Computed values

HCOOH* dissociation to HCOO* + H* on F/Mo(110) with 7.1 F atoms/nm², 1.12 nm² surface supercell by optB88-vdW//rev-vdW-DF2 (remark: the same calculation in rev-vdW-DF2 missed its lab check on clean surfaces' barriers; the layer rearranges into a higher form than its reference, and a lower one may exist; further bonds break past the saddle) => activation barrier from the adsorbed reactant 0.78 eV, reverse activation barrier from the separately adsorbed products 1.55 eV, energy of the transition state less that on the clean surface, both relative to the gas 0.49 eV
the reaction PO* → O* + P* on Ru(0001) by optB88-vdW//rev-vdW-DF2 (remark: the same calculation in rev-vdW-DF2 missed its lab check) => activation barrier from the adsorbed reactant 0.77 eV